Calculated properties

CoNi3PbGe (space group P3m1) by MACE-MPA-0 (machine-learned potential) → formation energy per atom 0.08 eV per atom
CuRhSrGe2 (space group #119) by r2SCAN meta-GGA → formation energy per atom -0.55 eV per atom